compound & symmetry & case & theory & result & experiment \\
\hline
OZr4 & R-3, #148 & - & DFT (r2SCAN) & formation energy -1.22 eV/atom & - \\
Cu2Ga3Th & P6/mmm, #191 & interstitial hydrogen & DFT (r2SCAN) & binding energy of one added H atom -0.17 eV; volume that one added H atom takes up 4.1 Å³; change of the cell's net moment with one H atom added 0.00 μB & - \\
W & Pm-3n & (110) surface & DFT (r2SCAN) & surface energy 3.80 J/m2 & W (Im-3m): mean surface energy 2.9 J/m² (crystal-vapour) \\
AgNbRb2S4 (001) & Fddd, #70 & - & DFT (r2SCAN) & surface energy 0.13 J/m2 & - \\
strontium pyroantimonate weberite & - & - & r2SCAN+rVV10 & formation energy -2.40 eV/atom & - \\
Zr4BN2 & C2/m & - & r2SCAN+rVV10 & density 6.51 g/cm³; energy above competing phases 67 meV/atom; cohesive energy 7.07 eV/atom; states at Fermi level 0.33 per eV per atom & - \\
niobium diarsenide (10-1) & C2/m, #12 & - & DFT (r2SCAN) & work function 5.11 eV & - \\
O32Pd23PtSr8 (001) & I-4m2, #119 & - & DFT (r2SCAN) & surface energy 1.95 J/m2 & - \\
F24Mn16O3Te & I222, #23 & - & r2SCAN+U & density 4.35 g/cm³; energy above competing phases 47 meV/atom & - \\
Ga3Mn5 (111) & P4/mmm, #123 & - & DFT (r2SCAN) & work function 4.23 eV & - \\
Cu5O13Sc5 & P1, #1 & - & DFT (r2SCAN) & formation energy -2.38 eV/atom & - \\
Gd2O4Sr & Pnma, #62 & - & PBEsol, at the ground state's structure & estimated depth of Ce³⁺'s 5d level below the conduction band 0.30 eV & - \\
Hf3N2Tl & P6_3/mmc, #194 & - & DFT (r2SCAN) & volume 15.1 Å³/atom & - \\
O9Ti3Y2 & Pnma, #62 & - & derived from HSE06, and from the study of self-trapping (r2SCAN, with the carrier's self-interaction removed), with any spin-orbit correction & calculated band gap, with any spin-orbit shift, less the depth of the self-trapped hole's level 2.25 eV & - \\
AlBMo MAB phase (010) & Cmcm, #63 & slab: large & RPBE & adsorption energy of H2O by RPBE -0.48 eV; adsorption energy of NH3 by RPBE -0.83 eV; adsorption energy of H2O less that of NH3 by RPBE 0.35 eV & - \\
AsBi3Se3 & P2_1/m, #11 & - & r2SCAN+rVV10 & elongation of the equilibrium shape 1.68; flatness of the equilibrium shape 1.096; share of the equilibrium shape on its main form of face 38 %; mean surface energy of the equilibrium shape 0.31 J/m²; formation energy of a 5 nm particle -0.188 eV per atom; sphericity of the equilibrium shape 0.86 & - \\